We ran transition-state theory on ωB97M-V//r2SCAN+rVV10 with a CCSD(T) cluster correction on the reaction O-SiH2(NHtBu)* + H2O → O-SiH2(OH)* + tBuNH2 (co-reactant's ligand exchange; following O-H* + SiH2(NHtBu)2 → O-SiH2(NHtBu)* + tBuNH2; the grafted Si is bonded to one O of the surface) on amorphous SiO₂ surface with an OH density of 4.1 nm⁻² (in-plane supercell area 1.45 nm²) (remark: r2SCAN+rVV10 missed its lab check on barriers; a higher saddle may lie on the way; one patch of a glass that a learned potential made) and found that its log10 of the rate constant of crossing the barrier in s⁻¹ (from the adsorbed state, 300 °C) is 11.2 and its log10 of the rate constant of crossing the barrier in s⁻¹ (from the adsorbed state, 400 °C) is 11.5.
When the reaction Cl* + H* → HCl(g) (recombinative desorption) at the two atoms of one dimer (Si-Cl and Sn-H) on clean Si(001)-(2×1) apart from the reaction site (in-plane supercell area 2.36 nm²) is calculated with transition-state theory on RPBE//r2SCAN+rVV10 (remark: r2SCAN+rVV10 missed its lab check on barriers; the products lie above the transition state), the log10 of the rate constant of crossing the barrier in s⁻¹ (400 °C) is 1.2, the log10 of the rate constant of crossing the barrier in s⁻¹ (600 °C) is 4.0, the log10 of the rate constant of crossing the barrier in s⁻¹ (800 °C) is 5.7 and the log10 of the rate constant of crossing the barrier in s⁻¹ (1000 °C) is 6.9.
We ran transition-state theory on RPBE//r2SCAN+rVV10 on the reaction O-H* + O-HfCl3* → (O)2HfCl2* + HCl (later ligand exchange; following O-H* + HfCl4 → O-HfCl3* + HCl; the grafted Hf is bonded to two O and one OH of the surface) on monoclinic ZrO₂(001) with a bridging hydroxyl coverage of 7.5 OH/nm² (in-plane supercell area 1.07 nm²) (remark: r2SCAN+rVV10 missed its lab check on barriers; a lower path may exist; the products lie above the transition state; the saddle may be that of another motion) and found that its log10 of the rate constant of crossing the barrier in s⁻¹ (100 °C) is -7.2, its log10 of the rate constant of crossing the barrier in s⁻¹ (200 °C) is -2.8, its log10 of the rate constant of crossing the barrier in s⁻¹ (300 °C) is 0.1 and its log10 of the rate constant of crossing the barrier in s⁻¹ (400 °C) is 2.1.
When the reaction CH3* + H* → CH4(g) (recombinative desorption) at two neighbouring rebonded atoms at a step's foot (Si-CH3 and Si-H) on otherwise bare Si(001)-2×1 surface with rebonded SB-type steps (in-plane supercell area 4.73 nm²) is calculated with transition-state theory on HSE06-D3(BJ)//r2SCAN+rVV10 (remark: r2SCAN+rVV10 missed its lab check on barriers; a structure isn't fully relaxed; its electronic state is in doubt; the steps were kept buckled, though a level form with spins is lower in some methods), the log10 of the rate constant of crossing the barrier in s⁻¹ (400 °C) is -7.5, the log10 of the rate constant of crossing the barrier in s⁻¹ (600 °C) is -2.7, the log10 of the rate constant of crossing the barrier in s⁻¹ (800 °C) is 0.3 and the log10 of the rate constant of crossing the barrier in s⁻¹ (1000 °C) is 2.4.
We ran transition-state theory on RPBE//r2SCAN+rVV10 on the reaction Me* + H* → CH4 (ligand's removal by adsorbed hydrogen; following CH4 → Me* + H*) on bare Ir(111) surface (in-plane supercell area 1.02 nm²) (remark: not checked against measurements) and found that its log10 of the rate constant of crossing the barrier in s⁻¹ (100 °C) is 5.3, its log10 of the rate constant of crossing the barrier in s⁻¹ (200 °C) is 7.0, its log10 of the rate constant of crossing the barrier in s⁻¹ (300 °C) is 8.2 and its log10 of the rate constant of crossing the barrier in s⁻¹ (400 °C) is 9.0.
We ran transition-state theory on rev-vdW-DF2//r2SCAN+rVV10 on the reaction Ge (second layer) + Si (top layer) → Ge (top layer) + Si (second layer) (direct exchange between the top two layers; the two bonded atoms swap places directly, with no adatom or vacancy to help) on Cl-covered Si(001)-2×1, strained by +1.5% in its plane (in-plane supercell area 2.44 nm²) (remark: not checked against measurements) and found that its log10 of the rate constant of crossing the barrier in s⁻¹ (400 °C) is -8.5, its log10 of the rate constant of crossing the barrier in s⁻¹ (600 °C) is -3.4, its log10 of the rate constant of crossing the barrier in s⁻¹ (800 °C) is -0.2 and its log10 of the rate constant of crossing the barrier in s⁻¹ (1000 °C) is 2.0.
When the reaction BH3(g) → BH2* + H* (dissociative adsorption; BH2 goes to the Sn atom and H to the Ge atom) at the two atoms of one dimer (bare Ge and bare Sn) on H/Ge(001)-(2×1), H-covered everywhere but the reaction site (in-plane supercell area 2.56 nm²) is calculated with transition-state theory on HSE06-D3(BJ)//r2SCAN+rVV10 with a ωB97M-V cluster correction (remark: r2SCAN+rVV10 missed its lab check on barriers), the log10 of the rate constant of crossing the barrier in s⁻¹ (from the adsorbed state, 300 °C) is 11.9, the log10 of the rate constant of crossing the barrier in s⁻¹ (from the adsorbed state, 400 °C) is 12.1 and the log10 of the rate constant of crossing the barrier in s⁻¹ (from the adsorbed state, 500 °C) is 12.2.
We ran transition-state theory on rev-vdW-DF2//r2SCAN+rVV10 on the reaction HfCl4 → HfCl3* + Cl* (dissociative adsorption) on unpassivated Cu₂O(111) surface (in-plane supercell area 1.24 nm²) (remark: r2SCAN+rVV10 missed its lab check on barriers; the reference surface relaxed to a lower form) and found that its log10 of the rate constant of crossing the barrier in s⁻¹ (from the adsorbed state, 100 °C) is 11.0, its log10 of the rate constant of crossing the barrier in s⁻¹ (from the adsorbed state, 200 °C) is 11.5, its log10 of the rate constant of crossing the barrier in s⁻¹ (from the adsorbed state, 300 °C) is 11.8 and its log10 of the rate constant of crossing the barrier in s⁻¹ (from the adsorbed state, 400 °C) is 12.1.
When the etch step (*N)2(*NH)SiF + HCl(g) + NH3(g) → (*N)2SiClF···*NH2 + NH3(g) (HCl adding across the Si-N back bond (to *NH), with NH3 as the proton's relay) on β-Si3N4(0001) with 6.0 NH2 and 6.0 NH per nm² (1.50 nm² cell) is calculated with transition-state theory on HSE06-D3(BJ)//r2SCAN+rVV10 with a ωB97M-V cluster correction (remark: r2SCAN+rVV10 missed its lab check on barriers; a higher saddle may lie on the way; the saddle covers only a later part of the step), the log10 of the rate constant of crossing the barrier in s⁻¹ (from the start of the path, 25 °C) is -30.0, the log10 of the rate constant of crossing the barrier in s⁻¹ (from the start of the path, 250 °C) is -11.8 and the log10 of the rate constant of crossing the barrier in s⁻¹ (from the start of the path, 600 °C) is -2.0.
When the etch step *RuOCl + *Cl → RuOCl2(g) (the Ru is an adatom, and takes Cl from the terrace) on Ru(0001) with a terrace Cl coverage of 6.0 nm⁻² (1.01 nm² slab cell) is calculated with transition-state theory on rev-vdW-DF2//r2SCAN+rVV10 (remark: not checked against measurements; a higher saddle may lie on the way; its electronic state is in doubt; the products lie above the transition state; the saddle may be that of another motion), the log10 of the rate constant of crossing the barrier in s⁻¹ (25 °C) is 7.8, the log10 of the rate constant of crossing the barrier in s⁻¹ (250 °C) is 9.6 and the log10 of the rate constant of crossing the barrier in s⁻¹ (600 °C) is 10.6.
When the reaction GeH2* → Ge* + H2(g) (elimination from an adsorbed fragment; the group's H leaves with one of its own H atoms) bridging the two atoms of one dimer (Ge and Ge) on clean Ge(001)-(2×1) apart from the reaction site (in-plane supercell area 2.56 nm²) is calculated with transition-state theory on RPBE//r2SCAN+rVV10 (remark: not checked against measurements; the surface rearranged as it relaxed), the log10 of the rate constant of crossing the barrier in s⁻¹ (300 °C) is 5.3, the log10 of the rate constant of crossing the barrier in s⁻¹ (400 °C) is 6.5 and the log10 of the rate constant of crossing the barrier in s⁻¹ (500 °C) is 7.4.
We ran transition-state theory on ωB97M-V//r2SCAN+rVV10 on the reaction O-H* + O-SiH3* → (O)2SiH2* + H2 (later ligand exchange; following O-H* + SiH3(NiPr2) → O-SiH3* + HNiPr2; the grafted Si is bonded to one O of the surface) on hydroxylated α-Al2O3(0001), with 15.3 bridging OH per nm² (1.37 nm² cell) (remark: r2SCAN+rVV10 missed its lab check on barriers) and found that its log10 of the rate constant of crossing the barrier in s⁻¹ (100 °C) is -6.7, its log10 of the rate constant of crossing the barrier in s⁻¹ (200 °C) is -2.7, its log10 of the rate constant of crossing the barrier in s⁻¹ (300 °C) is -0.1 and its log10 of the rate constant of crossing the barrier in s⁻¹ (400 °C) is 1.7.
We ran transition-state theory on RPBE//r2SCAN+rVV10 on the reaction Si (adatom) + In (top layer) → Si (top layer) + In (adatom) (an adatom's exchange into the top layer) on InAs(110) clean surface (in-plane supercell area 1.57 nm²) (remark: not checked against measurements) and found that its log10 of the rate constant of crossing the barrier in s⁻¹ (400 °C) is 10.9, its log10 of the rate constant of crossing the barrier in s⁻¹ (550 °C) is 11.2 and its log10 of the rate constant of crossing the barrier in s⁻¹ (700 °C) is 11.4.
We ran transition-state theory on rev-vdW-DF2//r2SCAN+rVV10 on the reaction O-H* + Hf(MeCp)2Me(OMe) → O-Hf(MeCp)Me(OMe)* + MeCpH (first ligand exchange) on hydroxylated monoclinic HfO2(-111), with 2.3 terminal OH and 2.3 bridging OH per nm² (1.31 nm² cell) (remark: r2SCAN+rVV10 missed its lab check on barriers; a higher saddle may lie on the way; crowded by its periodic images) and found that its log10 of the rate constant of crossing the barrier in s⁻¹ (from the adsorbed state, 100 °C) is -1.4, its log10 of the rate constant of crossing the barrier in s⁻¹ (from the adsorbed state, 200 °C) is 1.6, its log10 of the rate constant of crossing the barrier in s⁻¹ (from the adsorbed state, 300 °C) is 3.5 and its log10 of the rate constant of crossing the barrier in s⁻¹ (from the adsorbed state, 400 °C) is 4.9.
We ran transition-state theory on RPBE//r2SCAN+rVV10 on the reaction Al (adatom) + Si (top layer) → Al (top layer) + Si (adatom) (an adatom's exchange into the top layer) on bare Si(001)-(2×1) surface, biaxial strain +3.0% (in-plane supercell area 2.51 nm²) (remark: not checked against measurements; a bare dimer is flat rather than buckled in some state; its electronic state is in doubt; on this stretched face a flat dimer may be lower) and found that its log10 of the rate constant of crossing the barrier in s⁻¹ (400 °C) is 6.2, its log10 of the rate constant of crossing the barrier in s⁻¹ (600 °C) is 7.7, its log10 of the rate constant of crossing the barrier in s⁻¹ (800 °C) is 8.7 and its log10 of the rate constant of crossing the barrier in s⁻¹ (1000 °C) is 9.4.
When the ligand transfer F* + Hhfac → hfac* + HF, which hands hfac to a top Zr atom (originally bonded to 6 F) on β-ZrF₄ (100) facet (1.54 nm² slab cell) is calculated with transition-state theory on HSE06-D3(BJ)//r2SCAN+rVV10 (remark: r2SCAN+rVV10 missed its lab check on barriers; the products lie above the transition state), the log10 of the rate constant of crossing the barrier in s⁻¹ (from the adsorbed state, 150 °C) is 6.2, the log10 of the rate constant of crossing the barrier in s⁻¹ (from the adsorbed state, 250 °C) is 7.4 and the log10 of the rate constant of crossing the barrier in s⁻¹ (from the adsorbed state, 350 °C) is 8.3.
We ran transition-state theory on rev-vdW-DF2//r2SCAN+rVV10 on the etch step *Rh + *F → RhF(g) (the Rh is an adatom, and takes F from the terrace) on Rh(111) with 1.0 F per nm² on its terrace (0.99 nm² cell) (remark: not checked against measurements; its electronic state is in doubt; r2SCAN+rVV10's magnetism here may be an artefact; the products lie above the transition state; the saddle may be that of another motion) and found that its log10 of the rate constant of crossing the barrier in s⁻¹ (25 °C) is 11.0, its log10 of the rate constant of crossing the barrier in s⁻¹ (250 °C) is 11.8 and its log10 of the rate constant of crossing the barrier in s⁻¹ (600 °C) is 12.2.